Simulation summary

- MoSn2 (I4/mcm), point defect Cd_Sn, site fraction 1/16: r2SCAN-L (remark: doubtful: it includes the strain energy of another functional's geometry) energy of substitution 0.79 eV
- Cs3NaPb4 (P21/m), Sb substituting for Pb (5-fold site), 1 in 16: HSE06 (remark: doubtful: it includes the strain energy of another functional's geometry) energy of substitution 0.12 eV
- SrIn2SnO6 (R3), Sb substituting for Sn, 1 in 4: PBEsol energy of substitution 1.07 eV
- cinnabar mercuric telluride, point defect Na_Hg, site fraction 1/12: PBEsol+D3 (remark: doubtful: it includes the strain energy of another functional's geometry) energy of substitution -1.45 eV
- 15R-zinc sulphide (R3m), point defect As_S (site 1 of 5), site fraction 1/15: r2SCAN+D3(BJ) energy of substitution 2.92 eV
- GeSi4 (I41/amd), P substituting for Ge, 1 in 10: PBEsol energy of substitution 0.12 eV
- Mg3TiZn8 (P3m1), point defect Cd_Mg (next to 4 Mg and 12 Zn), site fraction 1/9: PBEsol energy of substitution 0.29 eV
- NdTlS2 (R-3m), point defect Bi_Nd, site fraction 1/7: r2SCAN energy of substitution 4.89 eV
- RhClI2, point defect Se_I in a sheet, site fraction 1/16: PET-OMat-S (machine-learned potential) energy of substitution 0.56 eV
- Ag7Al3 (Pm), point defect Cd_Ag (site 3 of 7), site fraction 1/28: r2SCAN+SOC (remark: doubtful: it includes the strain energy of another functional's geometry) energy of substitution -0.06 eV
- Ba3Hf2ZrO9 (P-3m1), S substituting for O (next to 1 Hf and 1 Zr), 1 in 18: PBEsol energy of substitution 3.59 eV
- La7Rh3 (P63mc), Ni substituting for Rh, 1 in 12: r2SCAN (remark: doubtful) energy of substitution 1.10 eV
- GaSF, Ge substituting for Ga in a sheet, 1 in 12: r2SCAN+D3(BJ)-ATM (remark: doubtful: it includes the strain energy of another functional's geometry) energy of substitution 2.16 eV
- Pt3Cu8 (C2/m), point defect Fe_Pt (next to 11 Cu and 1 Pt), site fraction 1/9: PBEsol energy of substitution 1.07 eV
- ScAl3N4 (P3m1), point defect Hg_Al (site 4 of 6), site fraction 1/18: r2SCAN energy of substitution 6.80 eV
- Hf2Zr7 (P-62m), Ta substituting for Zr (11-fold site), 1 in 21: PBEsol energy of substitution 0.58 eV
- SrAgVO4 (P2_1/m), point defect Pb_Ag, site fraction 1/4: PBEsol energy of substitution -0.58 eV
- SrNiCuZn (R3m), point defect Cd_Zn, site fraction 1/8: MACE-MPA-0 (machine-learned potential) energy of substitution 0.48 eV
- K4PtP2 (R-3m), Sr substituting for K (6-fold site), 1 in 16: PBEsol energy of substitution -1.29 eV
- Mg2ZrTiO6 (P4mm), vanadium substituting for titanium, site fraction 1/4: HSE06 energy of substitution 1.65 eV
- Hf6NiTe2 (P31m), point defect P_Te, site fraction 1/6: PBEsol energy of substitution -1.34 eV
- In3Ga5Te4Se4 (Pm), point defect As_Se (site 4 of 4), site fraction 1/8: HSE06+D3(BJ) (remark: doubtful: it includes the strain energy of another functional's geometry) energy of substitution 1.56 eV
- 2H-cuprous aluminate (P6_3/mmc), point defect As_Al, site fraction 1/8: PBEsol energy of substitution 6.87 eV
- B5N4As (Imm2), Zn substituting for B (next to 3 N), 1 in 25: PBEsol energy of substitution 2.24 eV